Relaxed structures from a DFT study of interstitial Li at the perfect screw dislocation in GaAs (F-43m)

They can include metastable forms and reference structures, such as a clean host or a free molecule. Learned potentials proposed many of the starting structures, and made any amorphous part.

The defect in the dipole's cell (As288Ga288Li, net moment 1 μB), relaxed in r2SCAN:
577
Lattice="21.2493 -19.6576 2.0034 20.655 19.6576 -2.0062 0 0 16.0337" pbc="T T T"
Ga 30.106 10.238 -0.97
As 27.772 9.478 -0.751
Ga 13.838 6.889 -0.675
As 13.841 9.342 -0.744
As 25.461 6.188 -0.561
Ga 16.155 10.176 -0.595
Ga 23.123 10.261 -0.566
As 16.153 12.631 -0.557
Ga 25.43 13.557 -0.592
As 18.51 6.122 -0.503
Ga 20.82 6.964 -0.486
As 20.81 9.419 -0.527
As 23.115 12.717 -0.504
Ga 18.462 13.474 -0.471
Ga 18.539 3.67 -0.359
As 18.438 15.927 -0.321
Ga 20.737 16.782 -0.292
Ga 40.74 0.399 0.026
As 20.659 19.231 -0.023
Ga 5.79 0.482 0.115
Ga 29.925 0.594 0.119
As 25.686 -3.664 0.381
Ga 14.122 -2.956 0.382
As 5.688 2.921 0.387
Ga 35.977 3.602 0.436
Ga 28 -2.83 0.463
As 33.664 2.73 0.606
Ga 8.003 3.695 0.621
As 11.853 -3.882 0.694
As 8.009 6.161 0.733
As 30.403 -6.957 0.833
Ga 11.812 -6.297 0.774
Ga 31.289 6.958 0.905
As 10.335 9.4 0.982
As 31.292 9.415 0.983
As 9.46 -6.966 1.121
Ga 10.329 6.94 1.062
Ga 32.722 -6.18 1.178
As 32.721 -3.714 1.234
As 28.941 6.261 1.214
Ga 12.664 10.179 1.212
As 12.726 2.783 1.33
Ga 28.952 3.84 1.294
Ga 26.613 10.286 1.297
As 15.017 6.089 1.374
As 17.324 9.377 1.427
As 24.295 9.456 1.423
As 26.615 12.745 1.367
Ga 14.977 13.452 1.43
Ga 7.041 -2.769 1.529
Ga 15.029 3.632 1.521
As 21.988 6.156 1.527
Ga 17.331 6.922 1.476
Ga 24.298 7.002 1.451
Ga 19.636 10.217 1.477
As 19.625 12.671 1.528
Ga 21.934 13.514 1.524
As 4.74 -3.641 1.587
Ga 35.039 -2.931 1.575
As 26.664 2.919 1.576
As 10.711 -0.569 1.66
As 19.709 2.849 1.683
Ga 22.01 3.701 1.668
As 21.899 15.966 1.683
As 34.913 -0.49 1.908
Ga 12.945 0.368 1.918
Ga 26.626 0.458 1.898
As 17.5 -0.455 2.026
As 24.359 -0.395 1.99
Ga 2.281 0.436 2.009
Ga 19.791 0.403 1.975
Ga 37.229 0.365 2.001
As 6.958 -0.334 2.098
As 20.008 -16.809 2.296
Ga 22.31 -15.955 2.31
As 22.199 -3.692 2.288
Ga 17.57 -2.906 2.276
Ga 24.503 -2.839 2.328
As 22.283 -13.502 2.446
As 19.922 -6.99 2.442
Ga 22.233 -6.146 2.446
As 15.269 -3.754 2.404
As 37.165 2.806 2.39
Ga 4.533 3.729 2.408
Ga 17.624 -12.747 2.493
Ga 24.594 -12.666 2.518
As 17.619 -10.288 2.544
As 24.59 -10.208 2.547
Ga 19.933 -9.447 2.493
Ga 15.28 -6.207 2.54
As 15.308 -13.589 2.592
As 26.904 -6.914 2.601
As 29.249 -3.644 2.586
Ga 10.612 -2.914 2.613
Ga 30.112 0.601 2.634
Ga 26.903 -9.368 2.678
As 9.175 3.012 2.722
Ga 32.479 3.637 2.747
Ga 12.967 -9.477 2.761
As 12.969 -7.028 2.774
Ga 29.232 -6.107 2.774
As 32.477 6.102 2.835
Ga 30.113 10.247 3.041
Ga 9.076 0.607 3.069
As 11.522 6.108 3.135
As 33.914 -7.027 3.202
Ga 8.289 -6.099 3.19
Ga 31.564 -2.924 3.234
As 30.134 2.983 3.238
Ga 11.523 3.641 3.23
Ga 13.84 6.917 3.335
Ga 27.778 7.012 3.271
As 13.831 9.378 3.265
As 27.783 9.467 3.271
As 8.315 -3.629 3.364
As 25.465 6.19 3.448
Ga 16.151 10.191 3.412
Ga 23.119 10.254 3.443
As 16.142 12.647 3.448
Ga 25.425 13.55 3.411
As 18.502 6.111 3.504
Ga 20.812 6.957 3.521
As 20.806 9.412 3.479
As 23.112 12.708 3.501
Ga 18.453 13.484 3.538
As 36.211 -3.752 3.575
As 16.216 2.808 3.585
Ga 18.526 3.656 3.65
Ga 25.485 3.737 3.565
Ga 38.513 -2.907 3.699
Ga 3.543 -2.835 3.65
As 23.185 2.888 3.69
As 18.422 15.939 3.688
Ga 20.724 16.789 3.72
As 27.967 -0.318 3.88
As 31.642 -0.624 4.032
As 38.443 -0.457 3.959
As 3.386 -0.396 3.994
As 20.963 -0.425 3.999
Ga 33.855 0.335 4.043
Ga 16.261 0.37 3.968
Ga 23.24 0.44 3.968
Ga 40.737 0.398 4.009
As 20.635 19.238 3.997
As 13.934 -0.485 4.069
Ga 5.653 0.438 4.077
As 23.48 -16.773 4.29
Ga 18.821 -16.003 4.331
As 18.738 -3.729 4.293
Ga 21.037 -2.875 4.263
Ga 18.761 -6.183 4.441
As 25.707 -3.636 4.389
Ga 14.077 -2.929 4.389
Ga 28.017 -2.765 4.447
As 5.709 2.906 4.396
As 18.799 -13.546 4.476
As 25.762 -13.474 4.529
Ga 21.111 -12.7 4.459
As 21.104 -10.243 4.499
Ga 23.42 -9.401 4.534
As 16.453 -7.024 4.529
As 23.413 -6.942 4.474
Ga 35.974 3.618 4.462
Ga 14.147 -12.766 4.643
Ga 16.457 -9.479 4.565
Ga 25.73 -6.098 4.563
As 33.669 2.76 4.643
Ga 28.075 -12.653 4.699
As 14.146 -10.313 4.713
As 28.077 -10.201 4.704
As 11.744 -3.664 4.679
Ga 7.997 3.833 4.681
As 30.412 -6.96 4.844
Ga 11.759 -6.149 4.774
As 7.988 6.255 4.756
Ga 30.403 -9.416 4.933
Ga 31.294 6.935 4.908
As 10.338 9.416 4.99
As 31.289 9.396 4.986
As 9.451 -6.948 5.138
Ga 10.333 6.958 5.068
Ga 32.757 -6.251 5.194
As 32.77 -3.83 5.246
As 28.967 6.168 5.233
Ga 12.663 10.192 5.246
Ga 26.602 10.287 5.3
As 12.719 2.732 5.368
Ga 28.955 3.712 5.355
As 15.011 6.071 5.377
As 17.322 9.374 5.428
As 24.29 9.449 5.431
As 26.599 12.739 5.376
Ga 7.06 -2.811 5.503
Ga 15.026 3.607 5.535
As 21.984 6.155 5.533
Ga 17.325 6.916 5.483
Ga 24.293 6.993 5.46
Ga 19.635 10.216 5.482
As 19.628 12.673 5.53
Ga 14.978 13.451 5.452
Ga 21.94 13.519 5.528
As 4.745 -3.656 5.587
Ga 35.049 -2.941 5.591
Li 29.922 0.632 5.612
As 26.639 2.922 5.588
Ga 9.04 0.554 5.674
As 19.708 2.848 5.685
Ga 22.009 3.703 5.669
As 21.91 15.974 5.682
Ga 19.778 0.399 5.946
Ga 26.721 0.476 5.859
As 17.497 -0.464 5.97
As 35.075 -0.496 5.967
As 6.832 -0.39 6.027
As 24.43 -0.391 5.992
Ga 37.332 0.362 6.023
Ga 12.848 0.327 6.132
Ga 2.275 0.437 6.051
As 20.002 -16.811 6.299
Ga 22.305 -15.962 6.312
As 22.21 -3.686 6.302
Ga 17.56 -2.912 6.268
Ga 24.517 -2.837 6.339
As 15.261 -3.764 6.384
As 37.186 2.804 6.396
Ga 4.529 3.728 6.389
As 22.286 -13.506 6.452
Ga 17.626 -12.741 6.506
Ga 24.597 -12.664 6.526
Ga 19.935 -9.442 6.504
As 19.927 -6.985 6.456
Ga 15.276 -6.217 6.534
Ga 22.239 -6.142 6.457
As 15.312 -13.579 6.613
As 17.621 -10.283 6.558
As 24.59 -10.208 6.554
As 26.906 -6.924 6.606
As 29.239 -3.638 6.589
Ga 12.962 -9.485 6.734
Ga 26.909 -9.383 6.68
As 12.959 -7.03 6.721
As 9.17 2.868 6.654
Ga 29.228 -6.099 6.775
Ga 10.608 -3.017 6.826
Ga 32.435 3.615 6.784
As 32.46 6.087 6.853
Ga 30.106 10.23 7.045
As 10.694 -0.592 7.084
As 11.507 6.101 7.137
Ga 8.267 -6.109 7.21
Ga 31.576 -2.968 7.178
As 31.691 -0.555 7.188
Ga 11.478 3.639 7.204
As 33.909 -7.012 7.258
As 30.128 2.807 7.335
Ga 13.838 6.89 7.337
Ga 27.771 7.013 7.251
As 13.841 9.343 7.265
As 27.776 9.46 7.261
As 8.271 -3.653 7.403
Ga 16.155 10.178 7.419
Ga 23.122 10.261 7.45
Ga 25.429 13.559 7.424
As 18.509 6.122 7.511
As 25.463 6.179 7.454
Ga 20.818 6.964 7.529
As 20.809 9.419 7.487
As 16.153 12.632 7.454
As 23.114 12.717 7.51
Ga 18.462 13.475 7.545
As 36.207 -3.754 7.601
As 16.24 2.813 7.598
Ga 25.475 3.725 7.603
Ga 38.507 -2.907 7.721
Ga 3.559 -2.825 7.651
As 23.171 2.885 7.695
Ga 18.537 3.67 7.655
As 18.439 15.928 7.691
Ga 20.738 16.783 7.722
Ga 23.223 0.436 7.947
As 38.441 -0.46 8.017
As 3.485 -0.382 8.005
As 20.929 -0.423 7.99
As 27.81 -0.389 7.978
Ga 33.812 0.33 7.983
Ga 16.424 0.377 7.968
Ga 40.724 0.399 8.041
As 20.659 19.232 7.986
As 14.184 -0.508 8.055
Ga 5.788 0.482 8.13
As 23.472 -16.769 8.301
Ga 18.829 -15.996 8.341
As 18.721 -3.724 8.297
Ga 21.023 -2.872 8.265
Ga 18.75 -6.18 8.447
As 25.697 -3.661 8.405
Ga 14.121 -2.958 8.398
As 5.687 2.921 8.402
As 18.806 -13.542 8.483
As 25.764 -13.473 8.539
Ga 21.116 -12.7 8.464
As 21.107 -10.245 8.506
Ga 23.42 -9.405 8.543
As 16.438 -7.019 8.538
As 23.411 -6.951 8.484
Ga 28.011 -2.816 8.484
Ga 35.984 3.616 8.458
Ga 16.445 -9.476 8.575
Ga 25.726 -6.115 8.57
Ga 30.026 0.472 8.588
As 33.679 2.753 8.645
Ga 8.002 3.694 8.637
Ga 14.129 -12.756 8.656
Ga 28.071 -12.632 8.742
As 14.123 -10.291 8.722
As 28.077 -10.182 8.73
As 11.852 -3.885 8.71
As 8.008 6.16 8.749
Ga 11.81 -6.301 8.79
Ga 30.409 -9.408 8.945
As 30.408 -6.943 8.852
Ga 31.288 6.947 8.919
As 10.336 9.398 8.997
As 31.289 9.406 8.999
As 9.459 -6.972 9.136
Ga 10.329 6.937 9.078
Ga 32.723 -6.158 9.222
As 28.943 6.232 9.226
Ga 12.669 10.163 9.228
As 32.711 -3.685 9.308
As 12.726 2.781 9.346
Ga 28.937 3.803 9.31
Ga 26.613 10.282 9.305
As 15.017 6.087 9.387
As 17.325 9.375 9.44
As 24.294 9.454 9.437
As 26.615 12.742 9.379
Ga 14.986 13.441 9.45
Ga 7.04 -2.769 9.545
Ga 15.03 3.63 9.535
As 21.987 6.155 9.541
Ga 17.331 6.92 9.492
Ga 24.298 6.998 9.465
Ga 19.636 10.215 9.492
As 19.626 12.67 9.542
Ga 21.935 13.514 9.539
As 4.739 -3.64 9.601
Ga 35.036 -2.935 9.61
As 26.649 2.898 9.598
As 10.711 -0.57 9.676
As 19.706 2.849 9.696
Ga 22.006 3.7 9.682
As 21.901 15.966 9.697
Ga 12.945 0.367 9.934
Ga 26.597 0.432 9.914
As 17.496 -0.456 10.038
As 34.945 -0.49 9.982
As 24.331 -0.403 10.002
Ga 2.281 0.437 10.021
Ga 19.786 0.401 9.983
Ga 37.25 0.373 10.046
As 6.958 -0.334 10.112
As 20.006 -16.808 10.311
Ga 22.308 -15.955 10.325
As 22.192 -3.696 10.304
Ga 17.567 -2.907 10.29
Ga 24.493 -2.843 10.342
As 15.267 -3.755 10.419
As 37.177 2.815 10.41
Ga 4.533 3.729 10.424
As 22.283 -13.501 10.462
Ga 17.628 -12.742 10.511
Ga 24.595 -12.663 10.534
Ga 19.933 -9.446 10.509
As 19.921 -6.99 10.459
Ga 22.231 -6.149 10.461
As 15.313 -13.579 10.612
As 17.62 -10.285 10.561
As 24.593 -10.205 10.563
As 26.911 -6.905 10.621
Ga 15.278 -6.209 10.555
As 29.265 -3.621 10.625
Ga 10.611 -2.916 10.629
Ga 26.907 -9.362 10.695
As 9.175 3.01 10.738
Ga 12.964 -9.481 10.776
As 12.967 -7.031 10.79
Ga 29.243 -6.095 10.797
Ga 32.487 3.652 10.768
As 32.476 6.113 10.859
Ga 9.076 0.606 11.085
Ga 29.966 0.653 11.103
Ga 30.111 10.247 11.054
As 33.927 -7.046 11.218
Ga 8.288 -6.101 11.205
Ga 11.523 3.638 11.245
As 11.523 6.104 11.151
As 30.126 3.058 11.296
Ga 27.775 7.014 11.278
As 13.837 9.364 11.28
As 27.781 9.468 11.279
As 8.314 -3.631 11.379
Ga 31.571 -2.918 11.358
Ga 13.843 6.907 11.351
Ga 16.155 10.182 11.429
Ga 25.425 13.549 11.425
As 18.502 6.11 11.52
As 25.463 6.189 11.462
Ga 20.813 6.956 11.536
As 20.807 9.411 11.495
Ga 23.12 10.253 11.458
As 16.151 12.637 11.466
As 23.112 12.708 11.517
As 36.229 -3.764 11.591
As 16.216 2.808 11.601
Ga 25.476 3.735 11.585
Ga 18.46 13.478 11.555
Ga 38.528 -2.91 11.717
Ga 3.545 -2.834 11.665
As 23.175 2.888 11.704
Ga 18.526 3.655 11.666
As 18.434 15.933 11.705
Ga 20.733 16.788 11.737
As 27.857 -0.341 11.931
As 38.475 -0.459 11.982
As 3.387 -0.395 12.007
As 20.945 -0.428 12.011
Ga 16.263 0.37 11.984
Ga 23.215 0.44 11.979
Ga 40.761 0.401 12.028
As 20.649 19.236 12.017
As 13.935 -0.485 12.086
Ga 5.654 0.438 12.092
Ga 33.911 0.372 12.093
As 23.48 -16.772 12.305
Ga 18.83 -15.998 12.349
As 18.732 -3.73 12.309
Ga 21.03 -2.876 12.278
As 31.675 -0.573 12.346
As 25.687 -3.643 12.408
Ga 14.077 -2.929 12.406
As 5.709 2.905 12.412
As 18.803 -13.542 12.493
As 25.761 -13.475 12.545
Ga 21.114 -12.699 12.476
As 21.105 -10.242 12.515
As 16.451 -7.023 12.546
As 23.409 -6.945 12.491
Ga 18.759 -6.183 12.457
Ga 27.992 -2.782 12.471
Ga 35.993 3.634 12.477
Ga 16.457 -9.477 12.582
Ga 23.419 -9.403 12.551
Ga 25.723 -6.103 12.58
Ga 14.148 -12.759 12.662
Ga 28.074 -12.657 12.715
As 14.145 -10.308 12.731
As 28.076 -10.204 12.721
As 11.744 -3.664 12.696
As 33.686 2.788 12.665
Ga 7.996 3.83 12.697
Ga 11.759 -6.149 12.79
As 7.987 6.252 12.773
Ga 30.403 -9.427 12.949
As 30.412 -6.971 12.863
Ga 31.282 6.949 12.927
As 10.339 9.407 13.007
As 31.288 9.407 13.004
Ga 10.333 6.951 13.084
As 9.45 -6.947 13.153
Ga 32.765 -6.303 13.209
As 32.808 -3.885 13.278
As 28.948 6.205 13.255
Ga 12.669 10.168 13.261
Ga 26.602 10.289 13.313
As 12.719 2.732 13.385
Ga 28.929 3.756 13.363
As 15.012 6.07 13.397
As 17.324 9.371 13.448
As 24.29 9.45 13.447
As 26.6 12.74 13.391
Ga 7.06 -2.811 13.519
Ga 17.327 6.913 13.501
Ga 24.294 6.995 13.475
Ga 19.637 10.214 13.5
As 19.631 12.67 13.549
Ga 14.986 13.439 13.467
Ga 21.942 13.517 13.546
As 4.746 -3.656 13.602
Ga 35.079 -2.962 13.608
As 26.629 2.929 13.605
Ga 15.027 3.606 13.554
As 21.984 6.156 13.55
Ga 9.039 0.554 13.691
As 19.707 2.849 13.704
Ga 22.008 3.703 13.688
As 21.913 15.972 13.702
Ga 26.674 0.485 13.884
As 17.497 -0.463 13.989
As 35.14 -0.512 13.968
As 6.831 -0.39 14.043
As 24.391 -0.385 14.003
Ga 19.778 0.4 13.966
Ga 37.383 0.372 14.043
Ga 12.85 0.327 14.149
Ga 2.285 0.437 14.07
As 20.01 -16.81 14.317
Ga 22.311 -15.961 14.33
As 22.2 -3.687 14.319
Ga 17.56 -2.91 14.286
As 15.261 -3.762 14.401
Ga 24.501 -2.829 14.355
As 37.196 2.808 14.412
Ga 4.531 3.727 14.407
As 22.287 -13.506 14.469
Ga 17.632 -12.735 14.522
Ga 24.597 -12.666 14.544
Ga 19.936 -9.44 14.521
As 19.924 -6.985 14.472
Ga 22.235 -6.143 14.473
As 15.318 -13.567 14.631
As 17.623 -10.278 14.574
As 24.588 -10.212 14.571
As 26.897 -6.934 14.622
Ga 15.277 -6.215 14.551
As 29.22 -3.664 14.6
Ga 26.906 -9.391 14.697
As 12.959 -7.026 14.738
As 9.169 2.867 14.671
Ga 12.962 -9.48 14.751
Ga 29.22 -6.123 14.795
Ga 10.609 -3.017 14.843
Ga 32.443 3.644 14.794
As 31.653 -0.602 14.908
As 32.46 6.109 14.868
As 10.695 -0.591 15.101
Ga 8.267 -6.108 15.226
Ga 31.56 -3.034 15.161
Ga 11.478 3.638 15.221
As 11.507 6.1 15.155
As 33.922 -7.042 15.269
As 30.11 2.919 15.317
Ga 27.763 7.037 15.274
As 8.271 -3.652 15.42
As 36.224 -3.767 15.618
As 16.241 2.814 15.619
Ga 25.474 3.734 15.617
Ga 38.521 -2.913 15.735
Ga 3.561 -2.827 15.669
As 23.172 2.888 15.715
Ga 33.807 0.319 15.893
As 38.464 -0.466 16.035
As 3.487 -0.384 16.026
As 20.928 -0.421 16.015
As 27.737 -0.408 15.953
Ga 16.427 0.379 15.989
Ga 23.22 0.438 15.973
As 14.186 -0.506 16.074
As 23.475 -16.77 16.319
As 18.721 -3.722 16.316
Ga 21.023 -2.87 16.286
Ga 18.839 -15.993 16.358
As 18.809 -13.54 16.5
Ga 21.118 -12.7 16.482
As 21.106 -10.245 16.523
As 23.406 -6.952 16.5
Ga 18.751 -6.178 16.465
As 25.763 -13.475 16.557
Ga 16.447 -9.473 16.592
Ga 23.419 -9.407 16.56
As 16.44 -7.016 16.556
Ga 25.72 -6.119 16.586
Ga 14.132 -12.747 16.673
As 14.125 -10.284 16.739
As 28.074 -10.188 16.747
Ga 28.07 -12.636 16.759
Ga 30.408 -9.419 16.961
